ordered Rb₀.₅Li₀.₅AgSe (space group C2/m) by PET-OMat-S (machine-learned potential) → Hill-averaged shear modulus G_H 5.93 GPa, E_VRH 14.84 GPa, polycrystalline Poisson's ratio ν (Hill average) 0.252, longitudinal wave velocity of the polycrystalline aggregate 2.157 km s⁻¹, shear sound speed (polycrystalline) 1.242 km s⁻¹, elastic-constant Debye temperature T_D 127.3 K
ScS (space group P6₃/mmc) by PET-OMat-S (machine-learned potential) → Hill-averaged shear modulus G_H 48.06 GPa, E_VRH 122.6 GPa, elastic constant C11 135.1 GPa, elastic constant C12 38.20 GPa, elastic constant C13 88.13 GPa, elastic constant C33 158.8 GPa
SrMg₃PbN₄ (space group P1̄), P1-ordered, unlike-pair fraction 27% by PET-MAD-S 1.6+D3(BJ) (machine-learned potential) → Hill-averaged shear modulus G_H 52.94 GPa, E_VRH 133.7 GPa, highest Gamma-point phonon wavenumber of the calculated cell 650.8 cm^-1, polycrystalline Poisson's ratio ν (Hill average) 0.263, longitudinal wave velocity of the polycrystalline aggregate 5.513 km s⁻¹, shear sound speed (polycrystalline) 3.128 km s⁻¹
Ce₂S₂Cl₅ (space group Cmmm) by SevenNet-0 (machine-learned potential) → Hill-averaged shear modulus G_H 9.81 GPa, E_VRH 25.83 GPa, polycrystalline Poisson's ratio ν (Hill average) 0.316, longitudinal wave velocity of the polycrystalline aggregate 3.618 km s⁻¹, shear sound speed (polycrystalline) 1.877 km s⁻¹, elastic-constant Debye temperature T_D 192.0 K
CdOsBr₆ (space group R3̄) by SevenNet-0 (machine-learned potential) → Hill-averaged shear modulus G_H 7.36 GPa, E_VRH 19.02 GPa, elastic constant C11 21.97 GPa, elastic constant C12 8.00 GPa, elastic constant C13 11.95 GPa, elastic constant C33 34.91 GPa
TaSbO₅ (space group Pmc2₁) by GGA-PBEsol → Hill-averaged shear modulus G_H 60.48 GPa, E_VRH 164.3 GPa, polycrystalline Poisson's ratio ν (Hill average) 0.358, longitudinal wave velocity of the polycrystalline aggregate 6.447 km s⁻¹, shear sound speed (polycrystalline) 3.032 km s⁻¹
Cd3PbSe2Te2 (space group Fmm2) by PET-OMat-S (machine-learned potential) → Hill-averaged shear modulus G_H 7.63 GPa, E_VRH 21.23 GPa, polycrystalline Poisson's ratio ν (Hill average) 0.392, longitudinal wave velocity of the polycrystalline aggregate 2.765 km s⁻¹, shear sound speed (polycrystalline) 1.167 km s⁻¹, elastic-constant Debye temperature T_D 119.6 K
ordered Sn₀.₃₇₅Si₀.₆₂₅ (space group Pmm2) by PET-OMAD-S (machine-learned potential) → Hill-averaged shear modulus G_H 28.92 GPa, E_VRH 75.44 GPa, polycrystalline Poisson's ratio ν (Hill average) 0.304, Vickers hardness predicted by an empirical model 4.367 GPa, longitudinal wave velocity of the polycrystalline aggregate 4.980 km s⁻¹, shear sound speed (polycrystalline) 2.641 km s⁻¹